First-principles data

[DFT-LDA] trigonal AgAu3In (space group P3m1, #156) (remark: doubtful: the k-mesh, or the interpolation on it, may be too coarse): density of states within about 0.2 eV of the Fermi level = 0.325 states/eV per atom
[MEAM (force field)] L12 Ni3Mn (space group Pm-3m), (111) surface, 8.1 Å film: surface energy = 1.56 J/m²
[DFT-LDA] hexagonal LiS3Te2Y3 (space group P-62m, #189): formation energy = -1.32 eV per atom
[r²SCAN] cubic Ti (space group Fm-3m, #225), neutral Ti_i, 27-atom simulation cell, with respect to the elemental phases: formation energy = 3.31 eV
[revPBE] orthorhombic GeNi2Si (space group Pmc21, #26), (010)-oriented surface, film 17.2 angstroms in thickness (remark: doubtful: it includes the strain energy of another functional's geometry): surface energy = 1.89 J/m²
[WC] monoclinic Ge2N4Si (space group P21/m, #11), (010)-oriented surface, film 7.6 angstroms in thickness: ionization energy = 5.78 eV
[r²SCAN] triclinic O2Si (space group P1, #1), P_O (site 6 of 8), 1 in every 16 substituted: net spin moment of the cell = 1 μB, largest spin moment on one atom = 0.383 μB
[GGA-PBEsol] trigonal MoS3SeTa (space group P3m1, #156): density of states within about 0.4 eV of the Fermi level = 0.356 states/eV per atom
[SCAN] trigonal C2HfSi (space group P3m1, #156), P_C (next to 1 Hf and 3 Si), 8.33% P substitution (remark: doubtful: the moment doesn't fit the electron count, so bands are partly filled on this k-mesh): net spin moment of the cell = 0.562 μB, largest spin moment on one atom = 0.084 μB
[GGA-PBE] trigonal Al3InN4 (space group P3m1, #156), neutral Al_In, 32-atom simulation cell, with respect to the elemental phases: formation energy = -3.64 eV
[r²SCAN] rhombohedral Al4AsP3 (space group R3m, #160), In_Al (site 3 of 4), 1 in every 16 substituted (remark: doubtful: it includes the strain energy of another functional's geometry): substitution energy = 0.83 eV
[rev-vdW-DF2] monoclinic As2S8TiZn (space group C2, #5): formation energy = -0.47 eV per atom